DFT results

formula & space group & case & method & result \\
\hline
33R-silicon carbide & - & C vacancy defect (Vac$_\text{C}$) & r2SCAN, against HSE06's band edges & E$_{C}$ − E$_{D}$ 1.46 eV; acceptor transition level relative to the valence band maximum 2.71 eV; ionisation energy of the defect's deepest level with respect to the closer band edge 1.61 eV \\
Na10TaGaP6 & Cm & - & r²SCAN & net magnetic moment μ 0.00 μB/atom \\